Within r2SCAN+U, EuAuGe (Imm2) is found to have an energy of the trivalent state relative to the divalent state of 0.82 eV per ion and a volume contraction on going from the divalent to the trivalent state of 5.6 %. Within r2SCAN+U, Eu₂NH₂ (P3̄m1) is found to have an energy of the trivalent state relative to the divalent state of -0.72 eV per ion and a volume contraction on going from the divalent to the trivalent state of 19.1 %. YbNiSb (F-43m) was studied in r2SCAN+U, where its energy of the trivalent state relative to the divalent state equals -0.51 eV per ion and its volume contraction on going from the divalent to the trivalent state equals 6.1 %. Within r2SCAN+U, NaEuSe₂ (R3̄m) is found to have an energy of the trivalent state relative to the divalent state of -0.93 eV per ion and a volume contraction on going from the divalent to the trivalent state of 5.2 %. Within r2SCAN+U, LaSmSb (I4/mmm) is found to have an energy of the trivalent state relative to the divalent state of -0.25 eV per ion and a volume contraction on going from the divalent to the trivalent state of 4.1 %. EuCdPH (R-3m) was studied in r2SCAN+U, where its energy of the trivalent state relative to the divalent state equals 1.17 eV per ion and its volume contraction on going from the divalent to the trivalent state equals 10.2 %. Within r2SCAN+U, Ba₂EuO₂I₂ (I4/mmm) is found to have an energy of the trivalent state relative to the divalent state of 1.14 eV per ion and a volume contraction on going from the divalent to the trivalent state of 3.1 %. EuRhGeH (P4/nmm) was studied in r2SCAN+U, where its energy of the trivalent state relative to the divalent state equals 0.57 eV per ion and its volume contraction on going from the divalent to the trivalent state equals 11.3 %. Eu₃Cu₂P₃ (R3̄m) was studied in r2SCAN+U, where its energy of the trivalent state relative to the divalent state equals 0.26 eV per ion and its volume contraction on going from the divalent to the trivalent state equals 10.4 %. C15 YbNi₂ was studied in r2SCAN+U, where its energy of the trivalent state relative to the divalent state equals -0.23 eV per ion and its volume contraction on going from the divalent to the trivalent state equals 2.8 %. Within r2SCAN+U, Eu₂RhH₄ (I4/mmm) is found to have an energy of the trivalent state relative to the divalent state of 0.57 eV per ion and a volume contraction on going from the divalent to the trivalent state of 9.9 %. EuCu₂Ge₂ (I4/mmm) was studied in r2SCAN+U, where its energy of the trivalent state relative to the divalent state equals 0.41 eV per ion and its volume contraction on going from the divalent to the trivalent state equals 5.3 %. Ca₃EuN₂H₂ (C2/m) was studied in r2SCAN+U, where its energy of the trivalent state relative to the divalent state equals 0.51 eV per ion and its volume contraction on going from the divalent to the trivalent state equals 4.4 %. Ca₂EuSbN (P4/mmm) was studied in r2SCAN+U, where its energy of the trivalent state relative to the divalent state equals 1.09 eV per ion and its volume contraction on going from the divalent to the trivalent state equals 5.2 %. ordered SmMg₁.₅Cd₀.₅ (R3̄m) was studied in r2SCAN+U, where its energy of the trivalent state relative to the divalent state equals -0.10 eV per ion and its volume contraction on going from the divalent to the trivalent state equals 9.0 %. YbMnS2 (R-3m) was studied in r2SCAN+U, where its energy of the trivalent state relative to the divalent state equals 1.11 eV per ion and its volume contraction on going from the divalent to the trivalent state equals 7.8 %. Within r2SCAN+U, Li₂NdTe₂ (P3̄m1) is found to have an energy of the trivalent state relative to the divalent state of -0.16 eV per ion and a volume contraction on going from the divalent to the trivalent state of 8.8 %. ytterbium oxychloride (YbOCl) (R3̄m) was studied in r2SCAN+U, where its energy of the trivalent state relative to the divalent state equals -2.79 eV per ion and its volume contraction on going from the divalent to the trivalent state equals 2.2 %. Within r2SCAN+U, EuBeSbH (P4/nmm) is found to have an energy of the trivalent state relative to the divalent state of 1.64 eV per ion and a volume contraction on going from the divalent to the trivalent state of 7.3 %. Within r2SCAN+U, Ruddlesden-Popper Eu₂TiO₄ is found to have an energy of the trivalent state relative to the divalent state of 1.54 eV per ion and a volume contraction on going from the divalent to the trivalent state of 2.8 %. Within r2SCAN+U, EuMnO₂ (P4/mmm) is found to have an energy of the trivalent state relative to the divalent state of 0.75 eV per ion and a volume contraction on going from the divalent to the trivalent state of 4.9 %. Eu2Rh2Ge (Immm) was studied in r2SCAN+U, where its energy of the trivalent state relative to the divalent state equals 0.40 eV per ion and its volume contraction on going from the divalent to the trivalent state equals 7.7 %. Within r2SCAN+U, Yb₂SnS₄ (Cmmm) is found to have an energy of the trivalent state relative to the divalent state of 0.44 eV per ion and a volume contraction on going from the divalent to the trivalent state of 7.2 %. Eu2TiN3H (Immm) was studied in r2SCAN+U, where its energy of the trivalent state relative to the divalent state equals -1.12 eV per ion and its volume contraction on going from the divalent to the trivalent state equals 9.2 %. Eu₂H₂O (P3̄m1) was studied in r2SCAN+U, where its energy of the trivalent state relative to the divalent state equals 0.68 eV per ion and its volume contraction on going from the divalent to the trivalent state equals 15.8 %.